First-principles data

Task: estimate the HSE06 on r2SCAN geometries result for an O atom (bonded to 2 In and 2 Zn; 3.79 Å from the defect) at an O vacancy with one H 2.1 Å away (charge -1; as H on metal; the missing O was bonded to 2 In and 1 Ga; the metals nearest to the vacant site are Ga at 1.5 Å, In at 1.7 Å, In at 2.3 Å, Ga at 3.8 Å and In at 3.9 Å) in amorphous oxide with a metal composition of In:Ga:Zn = 2:1:1 (remark: such values missed their lab check; a learned potential made the glass; metals trap two of the electrons, and in HSE06 such forms are almost never as stable as charge +1).
Answer: oxygen-17 quadrupolar coupling C_Q 4.51 MHz

Task: estimate the LAK on r2SCAN geometries result for an O atom (bonded to 2 Ga and 1 Zn; 3.51 Å from the defect) at interstitial H (charge -1; as H on metal; nearest metals In at 1.8 Å, Zn at 2.5 Å, Ga at 2.9 Å, In at 3.1 Å and Ga at 3.1 Å) in a-InGaZnO$_4$ (cooling rate 3 K/ps) (remark: such values missed their lab check; a learned potential made the glass; usually not the lowest form at this charge; includes a lasting rearrangement of the glass).
Answer: oxygen-17 quadrupolar coupling C_Q 5.03 MHz

Q: What does r²SCAN give for an O atom (bonded to 1 In and 2 Ga; to 2 In and 2 Ga without the defect; 3.57 Å from the defect) at an O vacancy holding one H (charge -1; as H on metal; the missing O was bonded to 1 In and 2 Ga; nearest metals In at 1.8 Å, Ga at 1.8 Å, Ga at 2.4 Å, Ga at 3.2 Å and Ga at 3.3 Å) in amorphous oxide with a metal composition of In:Ga:Zn = 1:4:1 (remark: such values missed their lab check; a learned potential made the glass; metals trap two of the electrons, and in HSE06 such forms are almost never as stable as charge +1)?
A: The oxygen-17 quadrupolar coupling C_Q is 3.22 MHz and the asymmetry η$_Q$ of the quadrupole coupling tensor is 0.46.

Task: estimate the HSE06 on r2SCAN geometries result for an O atom (bonded to 2 In and 2 Zn at 1.95 to 2.20 Å) in amorphous In-Ga-Zn oxide (In:Ga:Zn = 4:1:1) (defect-free, quenched sample 6) (remark: such values missed their lab check; a learned potential made the glass; the sign means little, as η is near 1).
Answer: oxygen-17 quadrupolar coupling C_Q -1.96 MHz

Q: What does HSE06 on r2SCAN geometries give for an O atom (bonded to 2 Ga and 1 Zn; 3.86 Å from the defect) at an O vacancy (charge 0; the missing O was bonded to 2 Ga and 1 Zn; nearest metals Ga at 1.7 Å, Ga at 1.7 Å, Zn at 2.8 Å, Ga at 3.2 Å and Ga at 3.3 Å) in amorphous In-Ga-Zn oxide (In:Ga:Zn = 1:3:2) (remark: such values missed their lab check; a learned potential made the glass)?
A: The oxygen-17 quadrupolar coupling C_Q is 4.17 MHz.

Q: What does HSE06 on r2SCAN geometries give for an O atom (bonded to 3 In and 1 Zn; 3.27 Å from the defect) at interstitial H (charge -1; as a hydroxyl; nearest metals Zn at 2.3 Å, Zn at 2.5 Å, In at 2.6 Å, In at 2.6 Å and In at 2.8 Å) in amorphous In-Zn-O with In:Zn = 1:2 (remark: such values missed their lab check; a learned potential made the glass; it may ionize in a larger cell; metals trap two of the electrons, and in HSE06 such forms are almost never as stable as charge +1; includes a lasting rearrangement of the glass)?
A: The oxygen-17 quadrupolar coupling C_Q is -0.75 MHz.

Task: estimate the HSE06 on r2SCAN geometries result for an O atom (bonded to 4 In at 2.07 to 2.25 Å) in amorphous In-Ga-O with In:Ga = 1:1 (defect-free, melt-quenched sample 8) (remark: such values missed their lab check; a learned potential made the glass; the sign means little, as η is near 1).
Answer: oxygen-17 quadrupolar coupling C_Q -2.78 MHz

Task: estimate the HSE06 on r2SCAN geometries result for an O atom (bonded to 3 In and 1 Ga; 3.54 Å from the defect) at an O vacancy (charge +2; the missing O was bonded to 2 Ga and 1 Zn; nearest metals Zn at 2.2 Å, In at 2.5 Å, Ga at 2.7 Å, Ga at 3.0 Å and Zn at 3.2 Å) in amorphous oxide with a metal composition of In:Ga:Zn = 2:3:1 (remark: such values missed their lab check; a learned potential made the glass; the sign means little, as η is near 1).
Answer: oxygen-17 quadrupolar coupling C_Q 3.05 MHz

Task: estimate the r²SCAN result for an O atom (bonded to 2 In, 1 Ga and 1 Zn at 1.87 to 2.49 Å) in amorphous oxide with a metal composition of In:Ga:Zn = 2:1:3 (defect-free, melt-quenched sample 6) (remark: such values missed their lab check; a learned potential made the glass).
Answer: oxygen-17 quadrupolar coupling C_Q 4.04 MHz and asymmetry η$_Q$ of the quadrupole coupling tensor 0.84

Task: estimate the HSE06 on r2SCAN geometries result for an O atom (bonded to 4 Zn; 3.19 Å from the defect) at an O vacancy (charge +2; the missing O was bonded to 1 In and 3 Zn; nearest metals Zn at 2.2 Å, Zn at 2.4 Å, Zn at 2.4 Å, In at 2.6 Å and Zn at 3.1 Å) in amorphous In-Zn-O with In:Zn = 1:3 (remark: such values missed their lab check; a learned potential made the glass).
Answer: oxygen-17 quadrupolar coupling C_Q 3.09 MHz

Q: What does r²SCAN give for an O atom (bonded to 3 Ga; 2.64 Å from the defect) at an O vacancy holding one H (charge +1; as H on metal; the missing O was bonded to 2 Ga and 1 Zn; nearest metals Ga at 1.8 Å, Zn at 2.0 Å, Ga at 2.8 Å, Ga at 3.5 Å and Ga at 3.6 Å) in amorphous Ga-Zn oxide (Ga:Zn = 1:1) (remark: such values missed their lab check; a learned potential made the glass)?
A: The oxygen-17 quadrupolar coupling C_Q is 4.06 MHz and the asymmetry η$_Q$ of the quadrupole coupling tensor is 0.69.

Q: What does r²SCAN give for an O atom (bonded to 2 In and 2 Zn at 1.99 to 2.47 Å) in amorphous In-Ga-Zn oxide (In:Ga:Zn = 5:1:6) (defect-free, quenched sample 6) (remark: such values missed their lab check; a learned potential made the glass)?
A: The oxygen-17 quadrupolar coupling C_Q is 3.15 MHz and the asymmetry η$_Q$ of the quadrupole coupling tensor is 0.74.